Computed values

* Mg4ZnSe5 (I-4m2), (100) surface, 6.2 Å film: HSE06 ⟨d_NN⟩ 2.493 Å, z_max − z_min of the slab's atomic positions 4.418 Å, minimum atomic pair distance r_min 2.423 Å
* (100) FeTi2Si2 surface (P4/mbm), slab thickness = 9.0 Å: r²SCAN (remark: doubtful) ⟨d_NN⟩ 2.448 Å, z_max − z_min of the slab's atomic positions 8.210 Å, minimum atomic pair distance r_min 2.343 Å